DFT results

Calculations on SiH$_{4}$ adsorbed on Mo(321) already carrying 5.4 Si adatoms per square nanometre (1.11 nm² cell) with optB88-vdW//rev-vdW-DF2 (remark: the same calculation in rev-vdW-DF2 missed its lab check on clean surfaces; an adsorbed state may be short-lived; it may split as it lands) yield an adsorption energy (negative if bound) of -1.45 eV.
Calculations on C6H6 adsorbed on Ir(100) with optB88-vdW//rev-vdW-DF2 (remark: the same calculation in rev-vdW-DF2 missed its lab check) yield an adsorption energy (negative if bound) of -2.90 eV and a formation energy (against CH4(g) and H2(g)) of 3.37 eV.
Calculations on SiMe4 adsorbed on Si(111), with one Cl on each top Si atom (coverage 0.87 per nm², intact) with ωB97M-V//r2SCAN+rVV10 (remark: not checked against measurements) yield an adsorption energy (negative if bound) of -0.34 eV.
Calculations on CH$_{3}$CH$_{2}$I adsorbed on Ru(0001) with a precoverage of 2.0 CH$_{2}$CHCHCH$_{2}$ nm⁻² (1.02 nm² cell) with rev-vdW-DF2 (remark: this method missed its lab check on clean surfaces) yield an adsorption energy (negative if bound) of -1.23 eV and a change in adsorption energy from the clean surface (positive if weaker) of 0.20 eV.
With rev-vdW-DF2, we obtain for AlCl2I adsorbed on Al/Cu-terminated θ-CuAl2(101) (remark: this method missed its lab check) an adsorption energy (negative if bound) of -1.70 eV and a formation energy (against Al(s), HCl(g), HI(g) and H2(g)) of -4.60 eV.
With rev-vdW-DF2//r2SCAN+rVV10, we obtain for C$_{2}$H$_{6}$/m-HfO$_{2}$(001) (clean surface) (coverage 0.95 per nm², intact) (remark: the surface is metastable, as it has a lower form) an adsorption energy (negative if bound) of -0.28 eV.
With ωB97M-V//r2SCAN+rVV10, we obtain for Ge(100)-(2×1) with one OH and one H on each dimer (OH all on the same side of the row) and adsorbed Cl$_{2}$ (coverage 0.78 per nm², intact) (remark: not checked against measurements; at best metastable, as a reacted form is lower in r2SCAN+rVV10) an adsorption energy (negative if bound) of -0.29 eV.